ordered In$_{0.75}$Ga$_{0.25}$Se (space group P3m1) was studied in PBEsol+D3(BJ) (remark: doubtful: the gap is so narrow that the bands may be inverted), where its hole mass (harmonic mean over directions) equals 0.094 m_e.
Within PBEsol, Ga3AlAs4 (space group Pm) (-1% biaxial strain in the (001) plane) is found to have a hole mass (harmonic mean over directions) of 0.131 m_e, an energy relative to the unstrained cell of 2.458 meV/atom and a mean in-plane stress, positive in tension of -1.702 GPa.
SnGe$_{4}$STe$_{4}$ (space group R3m) was studied in r2SCAN, where its hole mass (harmonic mean over directions) equals 0.228 m_e.
Within PBEsol, LiAgTa2O6 (space group R32) (-1.5% biaxial strain in the (0001) plane) (remark: doubtful) is found to have a hole mass (harmonic mean over directions) of 1.692 m_e.
Within PBE, baddeleyite-type NbNO (space group P2$_{1}$/c) is found to have a hole mass (harmonic mean over directions) of 1.224 m_e.
Within LDA, CdAlS$_{2}$Cl (space group P2/m) (constrained to the CdScS$_{2}$Cl lattice) (remark: doubtful) is found to have a hole mass (harmonic mean over directions) of 1.162 m_e.
ordered Ge$_{1.5}$Si$_{1.5}$N$_{4}$ (space group P$\bar{6}$) (-3% equibiaxial strain in (0001)) was studied in PBEsol, where its hole mass (harmonic mean over directions) equals 1.305 m_e and its mean in-plane stress, positive in tension equals -14.32 GPa.
Within PBEsol, MgHfSi$_{2}$O$_{7}$ (space group C2) (remark: doubtful) is found to have a hole mass (harmonic mean over directions) of 2.671 m_e.